Calculated properties

GaN (gallium nitride), N vacancy defect, charge +3, atom: Ga with 3 N at 1.87 Å, 2.3 Å from the defect | r²SCAN ΔSCF (remark: such values missed their lab check, which had only other elements) | core-level Ga 2p binding-energy shift (relative to the perfect crystal) 1.96 eV | initial-state part of the Ga 2p shift (relative to the perfect crystal) 2.08 eV | final-state (screening) part of the Ga 2p shift (relative to the perfect crystal) -0.12 eV
a-Ga₂O₃, Ga atom (neighbours O at 1.87, 1.91, 1.91 and 2.00 Å; H at 1.74 Å; nearest metal Ga at 2.86 Å; 1.74 Å from the defect) at an O vacancy holding one H (charge +1; as H on metal; the missing O was bonded to 3 Ga; nearest metals Ga at 1.8 Å, Ga at 1.9 Å, Ga at 2.4 Å, Ga at 3.3 Å and Ga at 3.6 Å) | HSE06 ΔSCF on r²SCAN geometries (remark: not checked against measurements; a learned potential made the glass; without the cell's charged background, about 0.2 eV higher per unit of positive charge) | core-level Ga 2p binding-energy shift (relative to its element's mean in the defect-free film) 0.37 eV
amorphous In-Ga-Zn oxide (In:Ga:Zn = 1:2:1), Ga atom (neighbours O at 1.83, 1.84, 1.93, 1.96 and 2.20 Å; nearest metal Ga at 3.01 Å; 2.26 Å from the defect) at interstitial H (charge +1; as a hydroxyl; nearest metals Ga at 2.3 Å, Zn at 2.4 Å, Ga at 2.5 Å, Zn at 2.7 Å and Ga at 2.9 Å) | r²SCAN ΔSCF (remark: not checked against measurements; a learned potential made the glass; without the cell's charged background, about 0.2 eV higher per unit of positive charge) | core-level Ga 2p binding-energy shift (relative to its element's mean in the defect-free film) 0.20 eV
amorphous mixed oxide of indium, gallium and zinc in the atomic proportions 1:1:4, Ga atom (neighbours O at 1.82, 1.85, 1.91 and 1.92 Å; nearest metal Zn at 2.96 Å), sample 3, generated by quenching, no defect introduced | LAK ΔSCF on r²SCAN geometries (remark: not checked against measurements; a learned potential made the glass) | core-level Ga 2p binding-energy shift (relative to its element's mean in the defect-free film) 0.15 eV
amorphous mixed oxide of indium, gallium and zinc in the atomic proportions 3:2:1, Ga atom (neighbours O at 1.82, 1.85, 1.85 and 1.86 Å; nearest metal Ga at 2.90 Å; 2.41 Å from the defect) at interstitial H (charge +1; as a hydroxyl; nearest metals Ga at 2.4 Å, Zn at 2.5 Å, Ga at 3.1 Å, In at 3.2 Å and Zn at 3.7 Å) | r²SCAN ΔSCF (remark: not checked against measurements; a learned potential made the glass; without the cell's charged background, about 0.2 eV higher per unit of positive charge) | core-level Ga 2p binding-energy shift (relative to its element's mean in the defect-free film) 0.39 eV
amorphous phase of InGaZnO₄ (270 K/ps quench), Ga atom (neighbours O at 1.85, 1.86, 1.86 and 1.93 Å; nearest metal In at 3.05 Å; 2.41 Å from the defect) at an O vacancy (charge +2; the missing O was bonded to 1 In and 2 Ga; nearest metals Ga at 2.1 Å, In at 2.2 Å, Ga at 2.4 Å, Zn at 3.0 Å and Ga at 3.0 Å) | LAK ΔSCF on r²SCAN geometries (remark: not checked against measurements; a learned potential made the glass; includes a lasting rearrangement of the glass; without the cell's charged background, about 0.2 eV higher per unit of positive charge) | core-level Ga 2p binding-energy shift (relative to its element's mean in the defect-free film) 0.50 eV
amorphous mixed oxide of indium, gallium and zinc in the atomic proportions 1:3:6, metal with a share of the trapped electrons at interstitial H (charge -1; with two electrons trapped on metals) | r²SCAN ΔSCF (remark: not checked against measurements; a learned potential made the glass; without the cell's charged background, about 0.2 eV higher per unit of positive charge; some sites include a lasting rearrangement of the glass; most sites are probably less stable than at charge +1) | core-level Ga 2p binding-energy shift (relative to its element's mean in the defect-free film, mean over 5 sites where that is Ga) -0.38 eV | core-level Ga 2p binding-energy shift (relative to its element's mean in the defect-free film, lowest of 5 sites where that is Ga) -0.48 eV | core-level Ga 2p binding-energy shift (relative to its element's mean in the defect-free film, highest of 5 sites where that is Ga) -0.31 eV
amorphous In-Ga-Zn oxide (In:Ga:Zn = 1:3:2), Ga atom (with a share of the trapped electrons; neighbours O at 1.85, 1.87 and 1.90 Å; nearest metal In at 2.57 Å; 3.33 Å from the defect) at interstitial H (charge -1; as a hydroxyl; nearest metals Ga at 2.4 Å, Ga at 2.5 Å, Zn at 2.6 Å, Zn at 2.7 Å and In at 2.8 Å) | LAK ΔSCF on r²SCAN geometries (remark: not checked against measurements; a learned potential made the glass; metals trap two of the electrons, and in HSE06 such forms are almost never as stable as charge +1; without the cell's charged background, about 0.2 eV higher per unit of positive charge) | core-level Ga 2p binding-energy shift (relative to its element's mean in the defect-free film) -0.33 eV
amorphous In-Ga-Zn oxide (In:Ga:Zn = 2:1:2), Ga atom (neighbours O at 1.83, 1.86, 1.86 and 1.86 Å; nearest metal Zn at 3.02 Å), defect-free, quenched sample 2 | HSE06 ΔSCF on r²SCAN geometries (remark: not checked against measurements; a learned potential made the glass) | core-level Ga 2p binding-energy shift (relative to its element's mean in the defect-free film) -0.02 eV
amorphous In-Ga oxide (In:Ga = 2:1), Ga atom (neighbours O at 1.83, 1.85, 1.88 and 1.88 Å; nearest metal Ga at 2.87 Å; 2.8 Å from the defect) at interstitial H (charge +1; as a hydroxyl; nearest metals Ga at 2.4 Å, In at 2.7 Å, Ga at 2.8 Å, Ga at 3.0 Å and In at 3.2 Å) | LAK ΔSCF on r²SCAN geometries (remark: not checked against measurements; a learned potential made the glass; without the cell's charged background, about 0.2 eV higher per unit of positive charge) | core-level Ga 2p binding-energy shift (relative to its element's mean in the defect-free film) 0.11 eV
Si₃N₄ on polar GaN surfaces, Ga atom (bonded to 3 N at 1.83 to 1.87 Å; 2.3 Å from the defect's centre; 0.6 Å into the GaN from the interface at the Ga face (0001) of GaN) at an N vacancy (charge +3; 1.4 Å into the GaN from the interface at the Ga face (0001) of GaN) in a stack | HSE06 ΔSCF (remark: atoms' shifts narrowly missed their lab check; one small model of the interface) | core-level Ga 2p binding-energy shift (relative to the mean line inside the GaN without the defect) 2.05 eV
amorphous ternary oxide containing gallium and zinc in a mole ratio of 1 to 1, random atom, defect-free | LAK ΔSCF on r²SCAN geometries (remark: not checked against measurements; a learned potential made the glass) | core-level Ga 2p binding-energy shift (relative to its element's mean in the defect-free film, mean over 4 sites) -0.04 eV | core-level Ga 2p binding-energy shift (relative to its element's mean in the defect-free film, lowest of 4 sites) -0.40 eV | core-level Ga 2p binding-energy shift (relative to its element's mean in the defect-free film, highest of 4 sites) 0.33 eV | scatter (1σ) of the core-level Ga 2p binding-energy shift (over 4 sites) 0.30 eV | core-level O 1s binding-energy shift (relative to its element's mean in the defect-free film, mean over 16 sites) -0.15 eV | core-level O 1s binding-energy shift (relative to its element's mean in the defect-free film, lowest of 16 sites) -0.57 eV